Computed values

HISS run on interface-adjacent O vacancy for o-HfO₂(100) on a-SiO₂, in orthorhombic HfO₂, 0.3 Å from interface 2, at a mixed 2Hf/1Si coordinated site (remark: one site in one model; shallow levels aren't counted; the defect moves or rebonds away from this site) finished: thermodynamically stable charge state at EF = E_VBM of orthorhombic HfO₂ = 2 e, most stable charge state for EF at the conduction band minimum of orthorhombic HfO₂ = -2 e